## gas-phase EI fragmentation pathway TaCl₂Br₂ + e⁻ → TaCl₂Br + Br⁺ + 2e⁻
PBE0-D3(BJ)//ωB97X-D3(BJ) results
remark: not checked against measurements; a ground state's spin is unsure
thermochemical threshold at 0 K: 15.57 eV

## wurtzite Al0.67Sc0.33N with Ga on 25% of the cation sites, stress-free, one quasi-random Al20Sc16Ga12N48 cell
DFT-PBEsol results
remark: the same calculation in r2SCAN+rVV10 missed its lab check
k_t²: 17.2 %

## H-terminated Si(100)-(2×1) (one H per dimer atom), band of the C-H stretch of CH3 bonded to N (one mode per cell) at the reacting site after the step Si-H* + Hf(NEtMe)4 → Si-NEtMe* + HfH(NEtMe)3, lateral cell size 1.2 nm²
r2SCAN+rVV10 results
remark: the product may have lower forms
harm. freq.: 3032 cm-1
anharmonic wavenumber ν̃_anh (Morse approximation): 2899 cm-1
harmonic vibrational frequency upon H-to-D isotopic substitution: 2239 cm-1

## conversion of B(OH)₃ and H₂O₂ to H₂O and B(OH)₂(OOH) in an aqueous medium, undissociated solutes at 1 mol L⁻¹ in pure water, no explicit solvent molecules
r2SCAN-D4/SMD//B3LYP-D4 results
remark: checked against only a few measurements
reaction Gibbs energy ΔrG at 25 °C: 13.7 kJ mol⁻¹

## Sn_4 on clean distorted-cubic TaN(100), no chemical reaction with the support
RPBE results
remark: the same calculation in r2SCAN+rVV10 missed its lab check; a soft, vacancy-free slab, unlike the real crystal
energy of the heaped or upright form less the flat-lying form: -0.19 eV

## gas-phase dissociation GaMe(NCO)⁺ → Ga(NCO) + CH3⁺
ωB97M-V//ωB97X-D3(BJ) results
remark: not checked against measurements
E_diss at 0 K: 3.73 eV

## single Ru adatom on a pseudomorphic Pt monolayer on Ru(0001)
DFT-PBEsol results
remark: the same calculation in r2SCAN+rVV10 missed its lab check on metal adatoms; the added element's arrangement is assumed
E_ads (vs. isolated atom, negative = bound): -4.327 eV

## amorphous In-Zn oxide (In:Zn = 2:1), In atom (bonded to 5 O at 2.09 to 2.21 Å), defect-free, quenched sample 2
r2SCAN with semicore states results
remark: such values missed their lab check, which had only other elements; a learned potential made the glass
C_Q (e²qQ/h) of ¹¹⁵In: 350 MHz

## metallic rhodium (Rh) (space group Fm3̄m, cubic), freestanding 0.22-nm-thick (111)-oriented thin film, 1-atomic-layer slab, [12̄1] transport direction, 300 K
RPBE on rescaled r2SCAN geometries results
remark: not checked against measurements
ballistic conductance per unit width for a Fermi level shift of -0.2 eV: 9.09 G₀/nm
ballistic conductance per unit width for a Fermi level shift of -0.1 eV: 9.17 G₀/nm
ballistic conductance per unit width for a Fermi level shift of +0.1 eV: 9.33 G₀/nm
ballistic conductance per unit width for a Fermi level shift of +0.2 eV: 8.53 G₀/nm

## B- and P-doped silica glass with B:P:Si = 3:2:14 (simulated as Si₂₈B₆P₄O₇₅), one Xe atom
PBE0-D3(BJ) on r2SCAN+rVV10 geometries results
remark: not checked against measurements; the glass is a bond-switching model
energy of solution at the energetically preferred site (w.r.t. the free gas, negative means bound, median of 5 model cells): -0.13 eV

## hydroxylated α-Al₂O₃(0001) (15.3 bridging OH per nm²) with adsorbed AlCl, non-dissociative adsorption, θ = 0.73 nm⁻²
r2SCAN+rVV10 results
remark: partly dissociated, with a bond stretched by over 18%
shortest bond from adsorbate Al to surface O: 2.01 angstrom
length of the shortest O-H···Cl H-bond, measured from the surface H atom to the acceptor: 1.99 angstrom
largest change in Al-Cl bond length on adsorption: 0.398 angstrom

## glassy InGaZnO₄, In atom (bonded to 5 O; 2.12 Å from the defect) at an O vacancy holding one H (charge +1; as H on metal; the missing O was bonded to 3 In and 1 Ga; nearest metals In at 1.9 Å, In at 2.1 Å, Ga at 2.4 Å, In at 2.4 Å and Ga at 3.3 Å)
HSE06 on r2SCAN geometries results
remark: such values missed their lab check, which had only other elements; a learned potential made the glass; includes a lasting rearrangement of the glass; the sign means little, as η is near 1
C_Q (e²qQ/h) of ¹¹⁵In: 183 MHz

## HF₂⁻-mediated Si–N bond breaking in the Si(NH₂)(OH)₂-NH₂ cluster model of silicon nitride in water, microsolvated by 3 extra waters, 1 mol/L etchant, associative route
PBE0-D3(BJ)/SMD//B3LYP-D4 results
remark: this method missed its lab check; ωB97M-V's Si-N barriers are far below those from measured etch rates
largest free energy barrier at 25 °C measured from the reactants or any preceding minimum: 43.6 kJ mol⁻¹
decadic logarithm of the Eyring–Polanyi rate per bond in s⁻¹ at 25 °C with etchant at 1 mol dm⁻³: 5.2

## gas-phase dissociation In(CH2Ph)Cl2 → In(CH2Ph)Cl + Cl
B2GP-PLYP-D3(BJ)//ωB97X-D3(BJ) results
remark: not checked against measurements
bond dissociation energy D_0: 3.73 eV

## TiO₂:Sn (rutile, 1 Sn_Ti in 16 f.u.), stress-free, space group Cm, the ideal rutile cell's axes a ≤ b
DFT-PBEsol results
remark: not checked against measurements; functionals disagree on whether it's polar; the cell is polar, so this may be a frozen ferroelectric's response; undoped rutile TiO2 comes out much too soft; includes local shifts around the defects
ionic polarisation using formal charges: 4.7 μC cm⁻²

## Pt on Se's site in free-standing monolayer 2H-WSe2
dielectric-dependent range-separated hybrid r2SCAN results
ground-state charge for electron chemical potential at midgap: 0.00 e
maximum stable charge state: 0.00 e
minimum stable defect charge q_min: -1 e